DFT results

amorphous ternary oxide containing gallium and zinc in a mole ratio of 2 to 1, Zn atom (bonded to 4 O; 3.82 Å from the defect) at an O vacancy holding one H (charge -1; as H on metal; the missing O was bonded to 2 Ga and 2 Zn; nearest metals Ga at 1.8 Å, Zn at 2.1 Å, Zn at 2.1 Å, Ga at 2.4 Å and Ga at 3.3 Å) | LAK on r2SCAN geometries (remark: such values missed their lab check; a learned potential made the glass; metals trap two of the electrons; includes a lasting rearrangement of the glass) | C_Q (e²qQ/h) of ⁶⁷Zn 9.3 MHz
amorphous InGaZnO_x (In/Ga/Zn molar ratio 1/1/2), Zn atom (bonded to 4 O at 1.93 to 2.04 Å), no defects, quench #7 | LAK on r2SCAN geometries (remark: such values missed their lab check; a learned potential made the glass) | C_Q (e²qQ/h) of ⁶⁷Zn -9.7 MHz
amorphous In-Ga-Zn oxide (In:Ga:Zn = 2:1:3), Zn atom (bonded to 4 O; 2.86 Å from the defect) at an O vacancy holding two H (charge +2; as one H on metal and a hydroxyl; the missing O was bonded to 4 In; nearest metals In at 2.2 Å, In at 2.2 Å, In at 2.5 Å, Zn at 3.0 Å and In at 3.1 Å) | HSE06 on r2SCAN geometries (remark: such values missed their lab check; a learned potential made the glass; includes a lasting rearrangement of the glass) | C_Q (e²qQ/h) of ⁶⁷Zn 24.3 MHz
amorphous ternary oxide containing indium and zinc in a mole ratio of 1 to 2, Zn atom (bonded to 4 O; to 5 O without the defect; 3.26 Å from the defect) at an O vacancy (charge +2; the missing O was bonded to 2 In and 2 Zn; nearest metals In at 2.4 Å, In at 2.4 Å, Zn at 2.5 Å, Zn at 2.5 Å and Zn at 2.8 Å) | r²SCAN (remark: such values missed their lab check; a learned potential made the glass; includes a lasting rearrangement of the glass) | C_Q (e²qQ/h) of ⁶⁷Zn 14.3 MHz | asymmetry parameter η of the electric field gradient tensor 0.49
amorphous ternary oxide containing indium and zinc in a mole ratio of 5 to 1, Zn atom (bonded to 4 O at 1.84 to 2.05 Å), no defects, quench #4 | LAK on r2SCAN geometries (remark: such values missed their lab check; a learned potential made the glass) | C_Q (e²qQ/h) of ⁶⁷Zn -26.3 MHz
amorphous InGaZnO_x (In/Ga/Zn molar ratio 1/1/4), Zn atom (neighbours O at 1.92, 1.93, 2.00 and 2.08 Å; nearest metal Zn at 2.96 Å; 2.37 Å from the defect) at interstitial H (charge +1; as a hydroxyl; nearest metals Zn at 2.4 Å, Ga at 2.4 Å, Zn at 2.6 Å, In at 2.7 Å and Ga at 2.8 Å) | HSE06 on r2SCAN geometries (remark: such values missed their lab check; a learned potential made the glass; includes a lasting rearrangement of the glass) | C_Q (e²qQ/h) of ⁶⁷Zn 21.8 MHz | asymmetry parameter η of the electric field gradient tensor 0.69
amorphous ternary oxide containing gallium and zinc in a mole ratio of 1 to 5, Zn atom (bonded to 4 O; 3.67 Å from the defect) (the higher in coupling of 2 such) at an O vacancy (charge +2; the missing O was bonded to 2 Ga and 1 Zn; nearest metals Ga at 1.9 Å, Zn at 2.2 Å, Zn at 3.3 Å, Zn at 3.5 Å and Zn at 3.5 Å) | r²SCAN (remark: such values missed their lab check; a learned potential made the glass; includes a lasting rearrangement of the glass) | C_Q (e²qQ/h) of ⁶⁷Zn 19.5 MHz | asymmetry parameter η of the electric field gradient tensor 0.83
amorphous ternary oxide containing indium and zinc in a mole ratio of 1 to 1, Zn atom (bonded to 4 O; 3.55 Å from the defect) at an O vacancy holding one H (charge -1; as H on metal; the missing O was bonded to 1 In and 3 Zn; nearest metals Zn at 2.2 Å, Zn at 2.2 Å, Zn at 2.2 Å, In at 2.3 Å and Zn at 2.7 Å) | HSE06 on r2SCAN geometries (remark: such values missed their lab check; a learned potential made the glass; it may ionize in a larger cell; metals trap two of the electrons, and in HSE06 such forms are almost never as stable as charge +1) | C_Q (e²qQ/h) of ⁶⁷Zn -32.9 MHz
amorphous In-Ga-Zn oxide (In:Ga:Zn = 1:4:1), Zn atom (bonded to 4 O at 1.88 to 2.08 Å), defect-free, quenched sample 6 | LAK on r2SCAN geometries (remark: such values missed their lab check; a learned potential made the glass) | C_Q (e²qQ/h) of ⁶⁷Zn -26.1 MHz
amorphous In-Ga-Zn oxide (In:Ga:Zn = 10:1:1), Zn atom (bonded to 4 O; to 5 O without the defect; 2.50 Å from the defect) at an O vacancy with one H 2.5 Å away (charge -1; as H on metal; the missing O was bonded to 2 In and 1 Ga; the metals nearest to the vacant site are In at 1.4 Å, Ga at 1.6 Å, In at 2.2 Å, In at 3.2 Å and In at 3.5 Å) | r²SCAN (remark: such values missed their lab check; a learned potential made the glass; metals trap two of the electrons, and in HSE06 such forms are almost never as stable as charge +1) | C_Q (e²qQ/h) of ⁶⁷Zn 34.1 MHz | asymmetry parameter η of the electric field gradient tensor 0.49
amorphous In-Zn oxide (In:Zn = 1:5), Zn atom (neighbours O at 1.91, 1.96 and 2.13 Å; H at 1.79 Å; nearest metal Zn at 2.67 Å; 1.79 Å from the defect) at an O vacancy holding one H (charge -1; as H on metal; the missing O was bonded to 1 In and 3 Zn; nearest metals Zn at 1.8 Å, Zn at 2.0 Å, Zn at 2.2 Å, In at 2.7 Å and Zn at 3.0 Å) | LAK on r2SCAN geometries (remark: such values missed their lab check; a learned potential made the glass; it may ionize in a larger cell; metals trap two of the electrons, and in HSE06 such forms are almost never as stable as charge +1; includes a lasting rearrangement of the glass) | C_Q (e²qQ/h) of ⁶⁷Zn -25.2 MHz | asymmetry parameter η of the electric field gradient tensor 0.37
amorphous ternary oxide containing indium and zinc in a mole ratio of 2 to 1, Zn atom (bonded to 5 O; 3.44 Å from the defect) at an O vacancy with one H 3.8 Å away (charge -1; as H on metal; the missing O was bonded to 3 In and 1 Zn; the metals nearest to the vacant site are Zn at 1.8 Å, In at 1.8 Å, In at 2.2 Å, Zn at 2.9 Å and In at 3.2 Å) | LAK on r2SCAN geometries (remark: such values missed their lab check; a learned potential made the glass; it may ionize in a larger cell; metals trap two of the electrons, and in HSE06 such forms are almost never as stable as charge +1) | C_Q (e²qQ/h) of ⁶⁷Zn 14.7 MHz
amorphous InGaZnO_x (In/Ga/Zn molar ratio 5/1/6), Zn atom (bonded to 5 O; 3.54 Å from the defect) at interstitial H (charge -1; as H on metal; nearest metals Zn at 1.7 Å, In at 1.9 Å, Zn at 2.2 Å, Zn at 3.3 Å and Zn at 3.3 Å) | r²SCAN (remark: such values missed their lab check; a learned potential made the glass; usually not the lowest form at this charge) | C_Q (e²qQ/h) of ⁶⁷Zn -9.0 MHz | asymmetry parameter η of the electric field gradient tensor 0.83
amorphous InGaZnO_x (In/Ga/Zn molar ratio 4/1/1), Zn atom (bonded to 4 O; 2.33 Å from the defect) at interstitial H (charge +1; as a hydroxyl; nearest metals Zn at 2.3 Å, Ga at 2.5 Å, In at 2.6 Å, In at 3.4 Å and In at 3.4 Å) | r²SCAN (remark: such values missed their lab check; a learned potential made the glass; includes a lasting rearrangement of the glass) | C_Q (e²qQ/h) of ⁶⁷Zn 30.1 MHz | asymmetry parameter η of the electric field gradient tensor 0.35
amorphous ternary oxide containing gallium and zinc in a mole ratio of 1 to 1, Zn atom (neighbours O at 1.96, 2.01, 2.02 and 2.03 Å; nearest metal Zn at 2.80 Å; 1.61 Å from the defect) at an O vacancy (charge +2; the missing O was bonded to 2 Ga and 1 Zn; nearest metals Zn at 1.6 Å, Ga at 2.2 Å, Ga at 2.6 Å, Zn at 3.2 Å and Ga at 3.3 Å) | HSE06 on r2SCAN geometries (remark: such values missed their lab check; a learned potential made the glass; includes a lasting rearrangement of the glass) | C_Q (e²qQ/h) of ⁶⁷Zn -17.0 MHz | asymmetry parameter η of the electric field gradient tensor 0.54
amorphous InGaZnO_x (In/Ga/Zn molar ratio 2/1/2), Zn atom (neighbours O at 1.93, 1.95 and 1.99 Å; H at 1.65 Å; nearest metal Zn at 2.73 Å; 1.65 Å from the defect) at an O vacancy holding one H (charge -1; as H on metal; the missing O was bonded to 2 In and 2 Zn; nearest metals In at 2.0 Å, Zn at 2.0 Å, In at 2.1 Å, Zn at 2.3 Å and Ga at 3.4 Å) | HSE06 on r2SCAN geometries (remark: such values missed their lab check; a learned potential made the glass; it may ionize in a larger cell; metals trap two of the electrons, and in HSE06 such forms are almost never as stable as charge +1) | C_Q (e²qQ/h) of ⁶⁷Zn 14.5 MHz | asymmetry parameter η of the electric field gradient tensor 0.72
amorphous ternary oxide containing indium and zinc in a mole ratio of 1 to 3, Zn atom (bonded to 4 O at 1.94 to 2.05 Å) (the higher in coupling of 2 such), no defects, quench #5 | r2SCAN with semicore states (remark: such values missed their lab check; a learned potential made the glass) | C_Q (e²qQ/h) of ⁶⁷Zn 16.1 MHz
amorphous ternary oxide containing gallium and zinc in a mole ratio of 1 to 2, Zn atom (bonded to 4 O; 3.80 Å from the defect) at an O vacancy (charge 0; the missing O was bonded to 1 Ga and 3 Zn; nearest metals Zn at 1.6 Å, Zn at 1.7 Å, Ga at 1.8 Å, Zn at 2.3 Å and Zn at 3.5 Å) | r²SCAN (remark: such values missed their lab check; a learned potential made the glass) | C_Q (e²qQ/h) of ⁶⁷Zn -21.4 MHz | asymmetry parameter η of the electric field gradient tensor 0.49
amorphous InGaZnO_x (In/Ga/Zn molar ratio 1/3/6), Zn atom (bonded to 4 O; 3.53 Å from the defect) at an O vacancy holding two H (charge +2; as one H on metal and a hydroxyl; the missing O was bonded to 1 Ga and 3 Zn; nearest metals Ga at 1.6 Å, Zn at 2.1 Å, Zn at 2.1 Å, Zn at 2.6 Å and In at 3.4 Å) | HSE06 on r2SCAN geometries (remark: such values missed their lab check; a learned potential made the glass; the sign means little, as η is near 1) | C_Q (e²qQ/h) of ⁶⁷Zn 12.5 MHz
amorphous InGaZnO_x (In/Ga/Zn molar ratio 3/1/1), Zn atom (bonded to 4 O; 3.64 Å from the defect) at an O vacancy with one H 2.8 Å away (charge -1; as H on metal; the missing O was bonded to 3 In; the metals nearest to the vacant site are In at 1.6 Å, In at 1.8 Å, In at 2.3 Å, In at 3.2 Å and Ga at 3.6 Å) | LAK on r2SCAN geometries (remark: such values missed their lab check; a learned potential made the glass; it may ionize in a larger cell; metals trap two of the electrons, and in HSE06 such forms are almost never as stable as charge +1) | C_Q (e²qQ/h) of ⁶⁷Zn 24.5 MHz
amorphous In-Ga-Zn oxide (In:Ga:Zn = 2:3:1), Zn atom (bonded to 4 O; 3.71 Å from the defect) at an O vacancy (charge 0; the missing O was bonded to 1 In and 2 Ga; nearest metals Ga at 1.6 Å, In at 1.7 Å, Ga at 2.8 Å, Ga at 3.2 Å and Ga at 3.6 Å) | LAK on r2SCAN geometries (remark: such values missed their lab check; a learned potential made the glass; includes a lasting rearrangement of the glass) | C_Q (e²qQ/h) of ⁶⁷Zn 21.4 MHz
amorphous ternary oxide containing gallium and zinc in a mole ratio of 5 to 1, Zn atom (bonded to 4 O; 3.24 Å from the defect) at interstitial H (charge -1; as a hydroxyl; nearest metals Ga at 2.5 Å, Ga at 2.8 Å, Ga at 2.8 Å, Ga at 2.8 Å and Zn at 3.2 Å) | r²SCAN (remark: such values missed their lab check; a learned potential made the glass; metals trap two of the electrons) | C_Q (e²qQ/h) of ⁶⁷Zn 24.7 MHz | asymmetry parameter η of the electric field gradient tensor 0.69